Ti4Pt4Pb3Si (Pmm2) by r2SCAN (remark: without LO-TO splitting) → highest phonon wavenumber at q = 0 (without LO–TO splitting) 326 1/cm
Pb2SnSTe2 (P3m1), at 3 GPa by PBEsol (remark: without LO-TO splitting) → highest phonon wavenumber at q = 0 (without LO–TO splitting) 189 1/cm
LiScPb2O6 (R3, #146), +1.6% [11-20] uniaxial strain by r2SCAN (remark: without LO-TO splitting) → highest phonon wavenumber at q = 0 (without LO–TO splitting) 585 1/cm
Nb2InB2 (Cmmm, #65) by HSE06 (remark: without LO-TO splitting) → highest phonon wavenumber at q = 0 (without LO–TO splitting) 998 1/cm
TiTaGaC (P-3m1, #164) by r2SCAN (remark: without LO-TO splitting) → highest phonon wavenumber at q = 0 (without LO–TO splitting) 682 1/cm
V4CN3 (Pmm2, #25) by PBEsol (remark: without LO-TO splitting) → highest phonon wavenumber at q = 0 (without LO–TO splitting) 664 1/cm
LiHfPtTl (F-43m, #216) by PBEsol (remark: without LO-TO splitting) → highest phonon wavenumber at q = 0 (without LO–TO splitting) 358 1/cm
HgCd3S3Te (R3m, #160) by SevenNet-l3i5 (machine-learned potential) (remark: without LO-TO splitting) → highest phonon wavenumber at q = 0 (without LO–TO splitting) 265 1/cm